When a regular Si-Si bond with added N near the interface of SiO2 on Si0.75Ge0.25(001) strained to Si (1.6 Å into the Si0.75Ge0.25 from interface 1) is calculated with DFT (r2SCAN) (remark: one site in one model; shallow levels aren't counted; the defect moves or rebonds away from this site; its rebonding leaves an atom further out short of a bond), the equilibrium charge state with E_F = E_VBM of Si0.75Ge0.25 is 1 e and the q (E_F at Si0.75Ge0.25 CBM) is -1 e.

We ran HISS on interstitial H near the interface of pseudomorphic Si on Si0.75Ge0.25(001) (4.1 Å into the Si0.75Ge0.25 from interface 1, bonded to 2 Si at charge +1, bonded to 1 Si at charge -1) (remark: one site in one model; shallow levels aren't counted) and found that its equilibrium charge state with E_F = E_VBM of Si0.75Ge0.25 is 1 e and its q (E_F at Si0.75Ge0.25 CBM) is -1 e.